Calculated properties

[DFT (r2SCAN)] C2Nb4PS in P-6m2: shear modulus = 122 GPa, Young's modulus = 309 GPa, Poisson ratio = 0.26, density = 6.93 g/cm³, hydrostatic bulk modulus = 214 GPa, universal anisotropy index = 0.17
[DFT (r2SCAN)] Cs2F6RbY in Fm-3m: shear modulus = 11.8 GPa, Young's modulus = 31.5 GPa, Poisson ratio = 0.34, density = 4.09 g/cm³, hydrostatic bulk modulus = 32.0 GPa, universal anisotropy index = 4.4
[DFT (r2SCAN)] C2MoZr in R-3m: shear modulus = 200 GPa, Young's modulus = 488 GPa, Poisson ratio = 0.22, density = 7.62 g/cm³, hydrostatic bulk modulus = 289 GPa, universal anisotropy index = 0.14
[DFT (r2SCAN)] In3Rh4Sn in I4/mmm: shear modulus = 62.6 GPa, Young's modulus = 167 GPa, Poisson ratio = 0.34, density = 11 g/cm³, hydrostatic bulk modulus = 170 GPa, universal anisotropy index = 0.62